First-principles data

When Ca₁₅O₃₂Rh [I4/mmm, no. 139] is calculated with PBE0, the average volume per atom is 12.3 A^3/atom. When AcN₃W(11-23) [R3m, no. 160] is calculated with r2SCAN meta-GGA (remark: may be polar), the E_surf is 1.67 J m-2. We ran r2SCAN meta-GGA on La₂N₉Ti₂Zr₄ [C2/m, no. 12] and found that its average volume per atom is 13.4 A^3/atom. When CaN₂Si [P2₁2₁2₁, no. 19] is calculated with r2SCAN meta-GGA, the K0 is 141 GPa. We ran r2SCAN+rVV10 on ordered Al₂Ge₄.₅Si₀.₅O₁₃ [P-1, no. 2] and found that its average volume per atom is 8.9 A^3/atom. We ran HSE06 hybrid DFT on Sr2GeO4 [Fd-3m] and found that its theoretical Eg^dir is 3.30 eV. We ran PET-MAD, on structures that it relaxed and DFT didn't on NaO₃Os(100) [P2₁/m, no. 11] (remark: on (100), next to Na and O) and found that its dissociative adsorption barrier of gas-phase H₂ (MLIP, on MLIP-relaxed structures) is 1.92 eV, its dissociation barrier of adsorbed H₂ (MLIP, on MLIP-relaxed structures) is 2.02 eV and its MLIP transition-state energy for H₂ dissociation on MLIP-relaxed structures is 1.92 eV. When AlBrO(010) [Pca2₁, no. 29] is calculated with r2SCAN+rVV10, the E_surf is 0.11 J m-2. When an As_Se center in In₆Li₄Se₁₁ [C2, no. 5] is calculated with the study of a defect (r2SCAN+rVV10, against HSE06's band edges), the ΔHf of the defect at EF = E_VBM + Eg/2 in its most favorable growth limit is 1.17 eV. We ran r2SCAN+rVV10 on CdGe₁₁Se₁₂ [Pmc2₁, no. 26] and found that its modulus of rigidity is 16 GPa and its Young's modulus is 40 GPa. When BeTa12Mo11O48 [Fmm2] is calculated with r2SCAN+U, the formation energy is -2.69 eV/atom. We ran r2SCAN+rVV10 on Ag₂Hg₂SnZr₁₅ [P4₂/m, no. 84] and found that its ρ is 8.16 g/cc, its energy relative to the most stable decomposition products is 16 meV/atom, its E_coh per atom is 5.25 eV/atom and its total density of states (TDOS) at EF is 0.74 per eV per atom. When Sb₂Sr₉Te₆ [P-4m2, no. 115] is calculated with r2SCAN+rVV10, the average volume per atom is 37.8 A^3/atom. We ran r2SCAN+U on NiNb7V7AsO32 [P1] and found that its formation energy is -2.62 eV/atom. We ran r2SCAN meta-GGA on the (112) surface of TaNbSi [P4/mbm] (remark: on (112), next to Ta) and found that its r2SCAN CH₄* dissociation barrier is 0.32 eV, its kinetic barrier to dissociative adsorption of CH₄ gas with the r2SCAN meta-GGA is 0.01 eV and its transition-state energy ETS for dissociative adsorption of CH₄ (r²SCAN) is 0.01 eV. We ran r2SCAN meta-GGA on ordered K₀.₂₅Na₁.₇₅BaMgP₂O₈ [P1, no. 1] and found that its Young's modulus is 129 GPa. When MoSeTe [P-6m2, no. 187] (start: r²SCAN) is calculated with G0W0 from r2SCAN, the minimum direct gap from r²SCAN-based G₀W₀ is 0.73 eV and the difference between the direct and fundamental band gaps (G0W0 from r2SCAN) is 0.00 eV. When Co₂NiPt₃ [C2/m, no. 12] is calculated with r2SCAN meta-GGA, the modulus of rigidity is 101 GPa and the Young's modulus is 262 GPa. When CsHf2N3 [Cmc21] is calculated with r2SCAN meta-GGA, the modulus of rigidity is 47 GPa and the Young's modulus is 126 GPa. We ran r2SCAN+rVV10 on zincblende AlP and found that its magnetic moment per atom is 0.00 μ_B/atom. When N₈Pr₃Ta₃ [P2₁/c, no. 14] is calculated with r2SCAN meta-GGA, the modulus of rigidity is 88 GPa and the Young's modulus is 231 GPa. We ran HSE06 hybrid DFT on Sc2V3O6 [C2/m] and found that its formation energy is -3.02 eV/atom. When ordered LaGa₀.₅Al₀.₅O₃ [R-3, no. 148] is calculated with HSE06 hybrid DFT, the theoretical Eg^dir is 5.96 eV, the ρ is 6.92 g/cc and the energy relative to the most stable decomposition products is 12 meV/atom. When BSe(023) [Cmc2₁, no. 36] is calculated with r2SCAN+rVV10 (remark: perhaps lowered by a distortion), the E_surf is 0.36 J m-2.